RPBE//rev-vdW-DF2 gives the O-transfer step from adsorbed N₂O to the Pt(111) surface, N₂O* → N₂* + O* (remark: the reactant is unbound in this method, so this means little) a barrier height from the adsorbed reactant to the transition state of 0.75 eV. r2SCAN+rVV10//rev-vdW-DF2 gives AlH(CH₃)₂I_ads + Cu_ads → AlH(CH₃)I_ads + Cu(CH₃)_ads on the η2-CuAl(001) surface (axes b < c < a) terminated by both Al and Cu (remark: this method puts whole depositions too far uphill) a ΔEr (each adsorbed species calculated separately) of -0.77 eV.